Calculated properties

Y7AlW8O32 [Fmm2] was studied in r2SCAN+U (remark: the magnetic order is undecided), where its net magnetic moment μ equals 0.17 μB per atom. Within r2SCAN+rVV10, Tm2O2(CN2) [P-3m1] (remark: 4f moments left out) is found to have a net magnetic moment μ of 0.00 μB per atom. N3UY2 [Immm] was studied in DFT (r2SCAN), where its net magnetic moment μ equals 0.00 μB per atom. InLi11Mo6O24 [P1] was studied in hybrid DFT (HSE06), where its net magnetic moment μ equals 0.00 μB per atom. cubic BaSnO3 [Pm-3m] was studied in B3LYP, where its net magnetic moment μ equals 0.00 μB per atom. Within DFT (r2SCAN), FeSbTi [P4/nmm] is found to have a net magnetic moment μ of 0.40 μB per atom. H6K2LiY [Fm-3m] was studied in DFT (r2SCAN), where its net magnetic moment μ equals 0.00 μB per atom. Within r2SCAN+rVV10, TbSbTe [P4/nmm] (remark: 4f moments left out) is found to have a net magnetic moment μ of 0.00 μB per atom. Within DFT (r2SCAN), cubic Laves phase HfZn2 is found to have a net magnetic moment μ of 0.34 μB per atom. Within r2SCANh, Zn16Si16N31H [P1] is found to have a net magnetic moment μ of 0.00 μB per atom. Al3As4Ga [P6_3mc] was studied in hybrid DFT (HSE06), where its net magnetic moment μ equals 0.00 μB per atom. Ag4Hg4V3O12(AsO4) [P2] was studied in DFT (r2SCAN), where its net magnetic moment μ equals 0.00 μB per atom.